Computed values

According to r2SCAN+rVV10, P4₂/mnm MgF₂(110) on top of P3̄m1 BaMg₂P₂(0001) has a work of separation of 0.606 J/m², a shortest distance across of 1.97 Å and an interface dipole of 0.324 eV. According to r2SCAN+rVV10, P6/mmm TaB₂(0001) on top of P3̄m1 PtS₂(0001) (remark: this method failed a lab check: work of separation) has a work of separation of 2.68 J/m². At the r2SCAN+rVV10 level, P2₁/c Pb₂O₃(100) on top of P3̄m1 BaMg₂Sb₂(101̄1) shows a work of separation of 0.896 J/m², a shortest distance across of 1.93 Å and an interface dipole of 0.363 eV. According to r2SCAN+rVV10, Pm3̄m NiAl(111) on top of P4/mmm K₂PtCl₄(100) (remark: this method failed a lab check: work of separation) has a work of separation of 0.637 J/m².